DFT results

1. KYTe2 (space group R-3m), temperature: 600, bands: hse06, doping: 20: Boltzmann transport at a constant relaxation time (r2SCAN's bands fitted to HSE06's, with spin-orbit coupling) Seebeck coefficient with 10²⁰ holes per cm³ at 600 K from the bands alone 133 μV/K, conductivity mass with 10²⁰ holes per cm³ at 600 K 0.52 mₑ, complexity factor with 10²⁰ holes per cm³ at 600 K 1.1, peak power factor with holes at 600 K for 10 fs 9.6 μW/(cm K²), peak power factor with holes at 600 K for 10 fs along the best axis 13.7 μW/(cm K²), ratio of the best axis's peak power factor with holes at 600 K to the worst axis's at that doping 10.5
2. rock-salt lead telluride, temperature: 600, bands: hse06, doping: 20: Boltzmann transport at a constant relaxation time (r2SCAN's bands fitted to HSE06's, with spin-orbit coupling) Seebeck coefficient with 10²⁰ holes per cm³ at 600 K from the bands alone 223 μV/K, conductivity mass with 10²⁰ holes per cm³ at 600 K 0.16 mₑ, complexity factor with 10²⁰ holes per cm³ at 600 K 22.4, peak power factor with holes at 600 K for 10 fs 139.9 μW/(cm K²), peak power factor with holes at 600 K for 10 fs along the best axis 139.9 μW/(cm K²), ratio of the best axis's peak power factor with holes at 600 K to the worst axis's at that doping 1.0
3. Cs2KAu3Sb2 (space group R-3m), temperature: 600, bands: hse06, doping: 20: Boltzmann transport at a constant relaxation time (r2SCAN's bands fitted to HSE06's, with spin-orbit coupling) Seebeck coefficient with 10²⁰ holes per cm³ at 600 K from the bands alone 291 μV/K, conductivity mass with 10²⁰ holes per cm³ at 600 K 0.96 mₑ, complexity factor with 10²⁰ holes per cm³ at 600 K 3.5, peak power factor with holes at 600 K for 10 fs 33.6 μW/(cm K²), peak power factor with holes at 600 K for 10 fs along the best axis 36.0 μW/(cm K²), ratio of the best axis's peak power factor with holes at 600 K to the worst axis's at that doping 1.1